Calculated properties

formula & system & theory & remark & energy of the transition state relative to the neutral site alone and H2 in the gas [eV] \\
\hline
regular Si-O bond near the interface of SiO2 on relaxed Si0.25Ge0.75(001) & 2.1 Å into the amorphous SiO2 from interface 1, total charge 0, reaction: among the atoms of Si-O + H2, a step that breaks Si-O and H-H and forms Si-H and O-H & r2SCAN+rVV10 & one path at one site in one model; a more direct path may be much lower; not checked against measurements & 2.96 \\